Cs2Na2OI2 in I4/mmm | GGA-PBEsol | ΔE_f -1.40 eV per atom
Rh7Ga in Fm-3m, +0.8% uniaxial strain along [001] | r²SCAN | DOS within ~0.2 eV of E_F 1.007 states/eV per atom | elastic strain energy 0.725 meV/atom | longitudinal stress in uniaxial tension (+) or compression (−) 2.063 GPa
Al2 Cu1 Hf1 in P4/mmm | r²SCAN | in-plane ρ_0 × λ (⊥ c) 15.68 10⁻¹⁶ Ω m² | ρ_0λ along c 11.22 10⁻¹⁶ Ω m²
ordered Zr0.75Ti0.25N in Pmm2 | r²SCAN | ΔE_f -1.84 eV per atom
Cs3Bi3Se5S in Cm | PET-OMAD-S (machine-learned potential) | speed of sound (shear waves, polycrystal) 1.670 km/s | θ_D from the mean sound velocity 173.6 K
Au1 Cu1 Ge2 Sr1 in I-4m2, (001) in-plane biaxial strain of +2.25%, no out-of-plane cell relaxation | MS-B86bl | DOS within ~0.2 eV of E_F 0.326 states/eV per atom | elastic strain energy 8.454 meV/atom | average in-plane stress (tensile positive) 3.213 GPa
Co1 Ir4 in I4/m | HSE | magnetic moment per atom 0.50 μB per atom
Mo1 N2 in P6_3/mmc, under an applied pressure of 5 GPa | B3LYP | calculated electronic band gap 2.07 eV
Al3 As7 Ga4 in R3m | LDA (remark: doubtful: it includes the strain energy of another functional's geometry) | ΔE_f -0.40 eV per atom
In2B2P3Sb in R3m | HSE | ΔE_f 0.08 eV per atom
Be3Sb2 in P-3m1 | GGA-PBEsol | DOS within ~0.2 eV of E_F 0.204 states/eV per atom
N2 Nb1 Zr1 in Pmma, with the lattice vectors of TaNbN2 | HSE | DOS within ~0.2 eV of E_F 0.288 states/eV per atom